Calculated properties

With PET-OMAD-S (machine-learned potential), we obtain for Y6AlGaSe4 (C2/m, #12) (+1% biaxial strain in the (001) plane) (remark: without LO-TO splitting) a maximum zone-center phonon frequency (no LO-TO splitting) of 291 cm^-1.
With PBEsol, we obtain for GaAl2B2As5 (R3m) (remark: without LO-TO splitting) a maximum zone-center phonon frequency (no LO-TO splitting) of 652 cm^-1.
With r²SCAN, we obtain for Ba2HgO2Cl2 (C2/m, #12) (on the lattice of Sr2HgO2Cl2) a mean nearest-neighbour distance of 2.449 Å and a ⟨d_NN⟩ (Ba site, 3-fold coordination) of 2.516 Å.
With HSE06, we obtain for Ba6ZrS8 (Fm-3m, #225) a calculated band gap of 3.17 eV.